Simulation summary

| Compound | Case | Functional | Remark | Result |
|---|---|---|---|---|
| MeOH adsorbed on Si(111), with one H on each top Si atom | coverage 0.87 per nm², intact | RPA+rSE@PBEsol//r2SCAN+rVV10 | not checked against measurements | adsorption energy (negative if bound) -0.20 eV |
| SiCl2I2 adsorbed on Si-terminated C49-TiSi2(021) (axes a < c < b) | - | RPBE//rev-vdW-DF2 | the same calculation in rev-vdW-DF2 missed its lab check | adsorption energy E_ads (negative = bound) 0.37 eV; formation energy referenced to gas-phase HCl, SiH4, HI and H2 -2.13 eV |
| MgCp2 adsorbed on Ir(111), with a quarter layer of O in fcc hollows (2×2) | coverage 0.98 per nm², intact | r2SCAN+rVV10 | not checked against measurements; partly dissociated, with a bond stretched by over 18% | adsorption energy (negative if bound) -2.35 eV |
| Ti(CH3CH(CH3)O)4 adsorbed on Al-terminated Al3Ti(110) precovered with 5.9 CH3 per nm² | 1.87 nm² cell | RPBE//rev-vdW-DF2 | the same calculation in rev-vdW-DF2 missed its lab check on clean surfaces; an adsorbed state may be short-lived | adsorption energy E_ads (negative = bound) 0.54 eV |